Calculated properties

Calculations on the initial uptake of MoCl5 after the inhibitor 1-octanethiol (100 Pa; a full layer wherever it stays) on bare Mo(110) versus amorphous SiO2 with 4.1 OH per nm² (precursor at 10 Pa) with transition-state theory on optB88-vdW//r²SCAN+rVV10 (no better than guessing on published processes) (remark: r2SCAN+rVV10 missed its lab check on sticking probabilities; first steps on ideal surfaces, not a film's selectivity; one patch of a glass that a learned potential made; the slab has a lower form; this approach missed its lab check on selectivity; uptake on Mo(110) is rough; uptake on SiO2 may be too low) yield a log10(R_Mo(110)/R_SiO2) for uptake at 250 °C of -26.4, a log10(R_Mo(110)/R_SiO2) for uptake at 400 °C of -21.2 and a log10(R_Mo(110)/R_SiO2) for uptake at 550 °C of -17.4.